| Crystal | Space group | Method | Shear modulus [GPa] | Young's modulus [GPa] |
|---|---|---|---|---|
| CaMg4Zn2 | Cmmm | r2SCAN+rVV10 | 18 | 48 |
| YWN2 | P-1 | r2SCAN+rVV10 | 156 | 391 |
| tristrontium aluminate | P2₁/c | r2SCAN+rVV10 | 26 | 69 |
| TiNi6Zn | Cmmm | r2SCAN | 82 | 216 |
| GaCs₂F₅ | Pnma | r2SCAN+rVV10 | 21 | 53 |
| Ir₃MgSc₂ | Cmmm | r2SCAN | 83 | 215 |
| Ti₅ZrC₆ | C2/m | r2SCAN | 182 | 441 |
| VNbP | Pnma | r2SCAN | 122 | 311 |